With r²SCAN, we obtain for BaSrGa2Cl10 (Imm2) a direction-averaged hole mass m_h (harmonic mean) of 1.513 m₀. With rev-vdW-DF2, we obtain for Ti3ReSe8 (P-3m1) a volume of 21 Å3/atom. With MS0, we obtain for Zr2PdMn3Al2 (P3m1) (moments aligned ferromagnetically) an average DOS within approximately ±0.2 eV of the Fermi level of 0.463 states/eV per atom, a spin polarization near the Fermi level of -33.43 % and a max. atomic spin moment m_s of 3.786 Bohr magnetons. Calculations on CaBi2ZrO6 (P-6m2) with PBEsol yield a volume of 16 Å3/atom.